Computed values

formula, case, functional, remark, density of states within about 0.2 eV of the Fermi level [states/eV per atom]
orthorhombic PtSi(100) surface, 8.4 Å film, DFT (PBEsol), doubtful, 0.353